We ran HSE06 on the complex formed by a nitrogen interstitial and substitutional antimony in Si (charge +1, spin 1/2, about Cs symmetry, nucleus: Sb with 4 Si at 2.57 to 2.67 Å, part of the defect, 3.32 Å from the atom with the most spin) (remark: sensitive to the k-mesh; the isotropic part lacks core polarization) and found that its principal ¹²¹Sb hyperfine value (smallest in size) is 669 MHz, its principal ¹²¹Sb hyperfine value (middle in size) is 747 MHz and its principal ¹²¹Sb hyperfine value (largest in size) is 789 MHz.
We ran HSE06 on a substitutional antimony impurity at the nitrogen site in β-N₄Si₃ (charge -1, spin 1/2, on the N site with 3 Si at a mean 1.74 Å, about Cs symmetry, nucleus: Sb with 3 Si at 2.36 to 2.39 Å, part of the defect, 2.36 Å from the atom with the most spin) (remark: this charge is never the stable one; the isotropic part lacks core polarization) and found that its principal ¹²¹Sb hyperfine value (smallest in size) is -27.0 MHz, its principal ¹²¹Sb hyperfine value (middle in size) is -28.1 MHz and its principal ¹²¹Sb hyperfine value (largest in size) is -36.8 MHz.